According to HSE06, arsenic replacing gallium in wurtzite GaN in P63mc, hexagonal (charge +1, spin 1/2, about C3v symmetry, nucleus: Ga with 4 N at 1.93 to 1.94 Å, 1.93 Å from the atom with the most spin, mean of 3 alike) (remark: this charge is never the stable one; the isotropic part lacks core polarization) has a principal value of A(⁶⁹Ga) closest to zero of -32.0 MHz, a ⁶⁹Ga A-tensor eigenvalue of intermediate magnitude of -36.7 MHz and a largest-magnitude principal value of the ⁶⁹Ga hyperfine tensor of -37.5 MHz.
According to HSE06, magnesium replacing zinc adjacent to interstitial fluorine in ZnGaInO4 in P2/m, monoclinic (Ga and Zn ordered in rows, charge 0, spin 1/2, about C1 symmetry, nucleus: Ga with 4 O at 1.81 to 1.86 Å, 1.81 Å from the atom with the most spin) (remark: a lower, rearranged state exists; the isotropic part lacks core polarization) has a principal value of A(⁶⁹Ga) closest to zero of -80.1 MHz, a ⁶⁹Ga A-tensor eigenvalue of intermediate magnitude of -81.2 MHz and a largest-magnitude principal value of the ⁶⁹Ga hyperfine tensor of -81.9 MHz.
At the HSE06 level, nitrogen replacing oxygen adjacent to a gallium vacancy in beta-Ga2O3 in C2/m, monoclinic (charge +3, spin 1/2, on the Ga site with 4 O at a mean 1.84 Å and the O site with 3 Ga at a mean 1.91 Å, about Cs symmetry, nucleus: Ga with 5 O at 1.89 to 2.04 Å, 3.22 Å from the atom with the most spin) (remark: the isotropic part lacks core polarization) shows a principal value of A(⁶⁹Ga) closest to zero of 8.75 MHz, a ⁶⁹Ga A-tensor eigenvalue of intermediate magnitude of 8.91 MHz and a largest-magnitude principal value of the ⁶⁹Ga hyperfine tensor of 13.4 MHz.